First-principles data

Ba2Zr7O16 in R-3 by r²SCAN -> B/G 2.16, longitudinal speed of sound 7.16 km s⁻¹, transverse wave speed c$_{T}$ 3.83 km s⁻¹, Debye sound velocity v$_{D}$ 4.28 km s⁻¹, Θ$_{D}$ 539 K, glass limit of κ$_{lat}$ 1.5 W/(m·K)